LDA gives tetragonal UCuSb$_{2}$(101) (P4/nmm, No. 129) (7.8 Å film) (remark: doubtful: it includes the strain energy of another functional's geometry) a surface energy of 1.17 J/m2. PBEsol predicts that trigonal Pd$_{2}$SnSe$_{3}$(0001) (P$\bar{3}$m1, No. 164) (5.0 Å film) has a surface energy of 0.42 J/m2.